Simulation summary

BaAg₂SiTe₃Se in P1, #1, free holes | HSE06+SOC | Seebeck coefficient α for a doping density of 1e+18/cm³ at 300 K 348 uV/K | Seebeck coefficient α for a doping density of 1e+19/cm³ at 300 K 163 uV/K | Seebeck coefficient α for a doping density of 1e+20/cm³ at 300 K 46 uV/K
La₃BiO₄Se₃ in Amm2, #38, conduction-band electrons | r2SCAN+SOC | Seebeck coefficient α for a doping density of 1e+18/cm³ at 300 K -603 uV/K | Seebeck coefficient α for a doping density of 1e+19/cm³ at 300 K -407 uV/K | Seebeck coefficient α for a doping density of 1e+20/cm³ at 300 K -228 uV/K | Seebeck coefficient α for a doping density of 1e+21/cm³ at 300 K -91 uV/K
La₂ZnPdO₆ in P2₁/c, #14, conduction-band electrons | HSE06+SOC | Seebeck coefficient α for a doping density of 1e+18/cm³ at 300 K -600 uV/K | Seebeck coefficient α for a doping density of 1e+19/cm³ at 300 K -402 uV/K | Seebeck coefficient α for a doping density of 1e+20/cm³ at 300 K -213 uV/K | Seebeck coefficient α for a doping density of 1e+21/cm³ at 300 K -69 uV/K
Nd₂O₂S (neodymium oxysulfide) in P3̄m1, #164, free holes | r2SCAN+SOC | Seebeck coefficient α for a doping density of 1e+18/cm³ at 300 K 561 uV/K | Seebeck coefficient α for a doping density of 1e+19/cm³ at 300 K 366 uV/K | Seebeck coefficient α for a doping density of 1e+20/cm³ at 300 K 190 uV/K | Seebeck coefficient α for a doping density of 1e+21/cm³ at 300 K 70 uV/K
Bi₆Ti₃TeO₁₈ in P1, #1, free holes | HSE06+SOC | Seebeck coefficient α for a doping density of 1e+18/cm³ at 300 K 713 uV/K | Seebeck coefficient α for a doping density of 1e+19/cm³ at 300 K 515 uV/K | Seebeck coefficient α for a doping density of 1e+20/cm³ at 300 K 318 uV/K | Seebeck coefficient α for a doping density of 1e+21/cm³ at 300 K 136 uV/K
Tl₂PbZrSe₄ in C2/c, #15, free holes | r2SCAN+SOC (remark: The undoped crystal's own electrons and holes change the coefficient by 10 μV/K or more up to 10¹⁸ per cm³ at 900 K, and the second set's often at heavier doping and lower temperature too. Those values hang on the gap, and on giving electrons and holes the same relaxation time. r2SCAN usually makes a gap too narrow. HSE06 gives these bands a gap of 0.82 eV) | Seebeck coefficient α for a doping density of 1e+18/cm³ at 300 K 349 uV/K | Seebeck coefficient α for a doping density of 1e+19/cm³ at 300 K 165 uV/K | Seebeck coefficient α for a doping density of 1e+20/cm³ at 300 K 46 uV/K
ordered Hg₀.₅Zn₀.₅O in R3̄m, #166, free holes | HSE06+SOC | Seebeck coefficient α for a doping density of 1e+18/cm³ at 300 K 724 uV/K | Seebeck coefficient α for a doping density of 1e+19/cm³ at 300 K 526 uV/K | Seebeck coefficient α for a doping density of 1e+20/cm³ at 300 K 330 uV/K | Seebeck coefficient α for a doping density of 1e+21/cm³ at 300 K 151 uV/K
BaAu₂GeSe₂S₂ in C2, #5, conduction-band electrons | HSE06+SOC | Seebeck coefficient α for a doping density of 1e+18/cm³ at 300 K -431 uV/K | Seebeck coefficient α for a doping density of 1e+19/cm³ at 300 K -238 uV/K | Seebeck coefficient α for a doping density of 1e+20/cm³ at 300 K -84 uV/K | Seebeck coefficient α for a doping density of 1e+21/cm³ at 300 K -34 uV/K
ScIrF₆ in R3̄, #148, free holes | r2SCAN+SOC (remark: The holes are so heavy that they may hop rather than move in bands, which the calculation assumes) | Seebeck coefficient α for a doping density of 1e+18/cm³ at 300 K 752 uV/K | Seebeck coefficient α for a doping density of 1e+19/cm³ at 300 K 553 uV/K | Seebeck coefficient α for a doping density of 1e+20/cm³ at 300 K 358 uV/K | Seebeck coefficient α for a doping density of 1e+21/cm³ at 300 K 178 uV/K
SmBi₂O₄Cl in P4/mmm, #123, free holes | HSE06 | Seebeck coefficient α for a doping density of 1e+18/cm³ at 300 K 569 uV/K | Seebeck coefficient α for a doping density of 1e+19/cm³ at 300 K 372 uV/K | Seebeck coefficient α for a doping density of 1e+20/cm³ at 300 K 186 uV/K | Seebeck coefficient α for a doping density of 1e+21/cm³ at 300 K 63 uV/K
BaLa₂MgO₅ in Immm, #71, conduction-band electrons | HSE06+SOC | Seebeck coefficient α for a doping density of 1e+18/cm³ at 300 K -494 uV/K | Seebeck coefficient α for a doping density of 1e+19/cm³ at 300 K -298 uV/K | Seebeck coefficient α for a doping density of 1e+20/cm³ at 300 K -128 uV/K | Seebeck coefficient α for a doping density of 1e+21/cm³ at 300 K -40 uV/K
InF (indium monofluoride) in P4/nmm, #129, free holes | r2SCAN+SOC (remark: The undoped crystal's own electrons and holes change the coefficient by 10 μV/K or more up to 10²¹ per cm³ at 300 K, up to 10²¹ at 600 K and up to 10²¹ at 900 K, and the second set's often at heavier doping and lower temperature too. Those values, of which some even have their sign reversed, hang on the overlap, and on giving electrons and holes the same relaxation time. r2SCAN can close a real gap. HSE06 gives these bands no gap) | Seebeck coefficient α for a doping density of 1e+18/cm³ at 300 K -7 uV/K | Seebeck coefficient α for a doping density of 1e+19/cm³ at 300 K -7 uV/K | Seebeck coefficient α for a doping density of 1e+20/cm³ at 300 K -7 uV/K | Seebeck coefficient α for a doping density of 1e+21/cm³ at 300 K -3 uV/K
AuSbF6 in Fm-3m, holes | r2SCAN+SOC (remark: The undoped crystal's own electrons and holes change the coefficient by 10 μV/K or more up to 10²⁰ per cm³ at 600 K and up to 10²⁰ at 900 K, and the second set's often at heavier doping and lower temperature too. Those values, of which some even have their sign reversed, hang on the gap, and on giving electrons and holes the same relaxation time. r2SCAN usually makes a gap too narrow. HSE06 gives these bands a gap of 1.70 eV) | Seebeck coefficient α for a doping density of 1e+18/cm³ at 300 K 786 uV/K | Seebeck coefficient α for a doping density of 1e+19/cm³ at 300 K 594 uV/K | Seebeck coefficient α for a doping density of 1e+20/cm³ at 300 K 395 uV/K | Seebeck coefficient α for a doping density of 1e+21/cm³ at 300 K 195 uV/K
ZnSiAsP in I2₁2₁2₁, #24, free holes | r2SCAN+SOC | Seebeck coefficient α for a doping density of 1e+18/cm³ at 300 K 448 uV/K | Seebeck coefficient α for a doping density of 1e+19/cm³ at 300 K 268 uV/K | Seebeck coefficient α for a doping density of 1e+20/cm³ at 300 K 133 uV/K | Seebeck coefficient α for a doping density of 1e+21/cm³ at 300 K 50 uV/K
AgZr2(PO4)3 in R-3c, electrons | r2SCAN+SOC (remark: The electrons are so heavy that they may hop rather than move in bands, which the calculation assumes) | Seebeck coefficient α for a doping density of 1e+18/cm³ at 300 K -690 uV/K | Seebeck coefficient α for a doping density of 1e+19/cm³ at 300 K -492 uV/K | Seebeck coefficient α for a doping density of 1e+20/cm³ at 300 K -299 uV/K | Seebeck coefficient α for a doping density of 1e+21/cm³ at 300 K -116 uV/K
6H-cadmium iodide in P3̄m1, #164, conduction-band electrons | r2SCAN+SOC | Seebeck coefficient α for a doping density of 1e+18/cm³ at 300 K -526 uV/K | Seebeck coefficient α for a doping density of 1e+19/cm³ at 300 K -328 uV/K | Seebeck coefficient α for a doping density of 1e+21/cm³ at 300 K -37 uV/K
Te₂O₃F₂ in P1̄, #2, free holes | r2SCAN+SOC | Seebeck coefficient α for a doping density of 1e+18/cm³ at 300 K 679 uV/K | Seebeck coefficient α for a doping density of 1e+19/cm³ at 300 K 482 uV/K | Seebeck coefficient α for a doping density of 1e+20/cm³ at 300 K 292 uV/K | Seebeck coefficient α for a doping density of 1e+21/cm³ at 300 K 124 uV/K
ordered MgTe₀.₇₅Se₀.₂₅ in P4̄m2, #115, free holes | HSE06+SOC | Seebeck coefficient α for a doping density of 1e+18/cm³ at 300 K 487 uV/K | Seebeck coefficient α for a doping density of 1e+19/cm³ at 300 K 298 uV/K | Seebeck coefficient α for a doping density of 1e+20/cm³ at 300 K 153 uV/K | Seebeck coefficient α for a doping density of 1e+21/cm³ at 300 K 58 uV/K
Ag₂AlBO₄ in I4̄, #82, conduction-band electrons | HSE06+SOC | Seebeck coefficient α for a doping density of 1e+18/cm³ at 300 K -378 uV/K | Seebeck coefficient α for a doping density of 1e+19/cm³ at 300 K -190 uV/K | Seebeck coefficient α for a doping density of 1e+20/cm³ at 300 K -57 uV/K
Cu₂In₂TeS₃ in C2, #5, conduction-band electrons | HSE06+SOC | Seebeck coefficient α for a doping density of 1e+18/cm³ at 300 K -238 uV/K | Seebeck coefficient α for a doping density of 1e+19/cm³ at 300 K -86 uV/K | Seebeck coefficient α for a doping density of 1e+20/cm³ at 300 K -25 uV/K
Al₈C₃N₄ in R3̄m, #166, conduction-band electrons | r2SCAN+SOC (remark: The undoped crystal's own electrons and holes change the coefficient by 10 μV/K or more up to 10²¹ per cm³ at 300 K, up to 10²¹ at 600 K and up to 10²¹ at 900 K, and the second set's often at heavier doping and lower temperature too. Those values hang on the overlap, and on giving electrons and holes the same relaxation time. r2SCAN can close a real gap. HSE06 gives these bands no gap) | Seebeck coefficient α for a doping density of 1e+18/cm³ at 300 K 0 uV/K | Seebeck coefficient α for a doping density of 1e+19/cm³ at 300 K 0 uV/K | Seebeck coefficient α for a doping density of 1e+20/cm³ at 300 K 0 uV/K | Seebeck coefficient α for a doping density of 1e+21/cm³ at 300 K 0 uV/K
Na2LiAlH6 in Fm-3m, electrons | r2SCAN+SOC | Seebeck coefficient α for a doping density of 1e+18/cm³ at 300 K -546 uV/K | Seebeck coefficient α for a doping density of 1e+19/cm³ at 300 K -353 uV/K | Seebeck coefficient α for a doping density of 1e+20/cm³ at 300 K -182 uV/K | Seebeck coefficient α for a doping density of 1e+21/cm³ at 300 K -68 uV/K
SrCaHf₂O₆ in Imm2, #44, free holes | HSE06+SOC | Seebeck coefficient α for a doping density of 1e+18/cm³ at 300 K 627 uV/K | Seebeck coefficient α for a doping density of 1e+19/cm³ at 300 K 433 uV/K | Seebeck coefficient α for a doping density of 1e+20/cm³ at 300 K 261 uV/K | Seebeck coefficient α for a doping density of 1e+21/cm³ at 300 K 128 uV/K
Ge3Te2Se in P-3m1, electrons | HSE06+SOC | Seebeck coefficient α for a doping density of 1e+18/cm³ at 300 K -370 uV/K | Seebeck coefficient α for a doping density of 1e+19/cm³ at 300 K -227 uV/K | Seebeck coefficient α for a doping density of 1e+20/cm³ at 300 K -142 uV/K | Seebeck coefficient α for a doping density of 1e+21/cm³ at 300 K -81 uV/K
AsSeS in P2₁, #4, free holes | HSE06+SOC | Seebeck coefficient α for a doping density of 1e+18/cm³ at 300 K 514 uV/K | Seebeck coefficient α for a doping density of 1e+19/cm³ at 300 K 321 uV/K | Seebeck coefficient α for a doping density of 1e+20/cm³ at 300 K 163 uV/K | Seebeck coefficient α for a doping density of 1e+21/cm³ at 300 K 56 uV/K
ordered BeTe₀.₆Se₀.₄ in I4̄m2, #119, free holes | r2SCAN+SOC | Seebeck coefficient α for a doping density of 1e+18/cm³ at 300 K 378 uV/K | Seebeck coefficient α for a doping density of 1e+19/cm³ at 300 K 197 uV/K | Seebeck coefficient α for a doping density of 1e+20/cm³ at 300 K 88 uV/K | Seebeck coefficient α for a doping density of 1e+21/cm³ at 300 K 35 uV/K
Ag₂InGaSe₄ in I4̄, #82, conduction-band electrons | r2SCAN+SOC (remark: The undoped crystal's own electrons and holes change the coefficient by 10 μV/K or more up to 10¹⁸ per cm³ at 900 K, and the second set's often at heavier doping and lower temperature too. Those values hang on the gap, and on giving electrons and holes the same relaxation time. r2SCAN usually makes a gap too narrow. HSE06 gives these bands a gap of 1.15 eV) | Seebeck coefficient α for a doping density of 1e+18/cm³ at 300 K -190 uV/K | Seebeck coefficient α for a doping density of 1e+19/cm³ at 300 K -63 uV/K
Mg₂PdO₄ in Cmmm, #65, conduction-band electrons | HSE06+SOC | Seebeck coefficient α for a doping density of 1e+18/cm³ at 300 K -534 uV/K | Seebeck coefficient α for a doping density of 1e+19/cm³ at 300 K -344 uV/K | Seebeck coefficient α for a doping density of 1e+20/cm³ at 300 K -194 uV/K | Seebeck coefficient α for a doping density of 1e+21/cm³ at 300 K -77 uV/K
WOCl₄ (tungsten oxytetrachloride) in I4, #79, conduction-band electrons | HSE06+SOC | Seebeck coefficient α for a doping density of 1e+18/cm³ at 300 K -626 uV/K | Seebeck coefficient α for a doping density of 1e+19/cm³ at 300 K -428 uV/K | Seebeck coefficient α for a doping density of 1e+20/cm³ at 300 K -236 uV/K | Seebeck coefficient α for a doping density of 1e+21/cm³ at 300 K -86 uV/K
NdIrSi3 in I4mm, electrons | r2SCAN+SOC (remark: The undoped crystal's own electrons and holes change the coefficient by 10 μV/K or more up to 10²¹ per cm³ at 300 K, up to 10²¹ at 600 K and up to 10²¹ at 900 K, and the second set's often at heavier doping and lower temperature too. Those values, of which some even have their sign reversed, hang on the overlap, and on giving electrons and holes the same relaxation time. In the DFT code and without spin-orbit coupling, HSE06 gives these bands no gap) | Seebeck coefficient α for a doping density of 1e+18/cm³ at 300 K 2 uV/K | Seebeck coefficient α for a doping density of 1e+19/cm³ at 300 K 2 uV/K | Seebeck coefficient α for a doping density of 1e+20/cm³ at 300 K 1 uV/K | Seebeck coefficient α for a doping density of 1e+21/cm³ at 300 K 0 uV/K
YCd₄O(BO₃)₃ in Cm, #8, conduction-band electrons | r2SCAN+SOC | Seebeck coefficient α for a doping density of 1e+18/cm³ at 300 K -376 uV/K | Seebeck coefficient α for a doping density of 1e+19/cm³ at 300 K -188 uV/K | Seebeck coefficient α for a doping density of 1e+20/cm³ at 300 K -56 uV/K
Rb₂SnO₂ in P2₁2₁2₁, #19, free holes | r2SCAN+SOC | Seebeck coefficient α for a doping density of 1e+18/cm³ at 300 K 568 uV/K | Seebeck coefficient α for a doping density of 1e+19/cm³ at 300 K 370 uV/K | Seebeck coefficient α for a doping density of 1e+20/cm³ at 300 K 184 uV/K | Seebeck coefficient α for a doping density of 1e+21/cm³ at 300 K 55 uV/K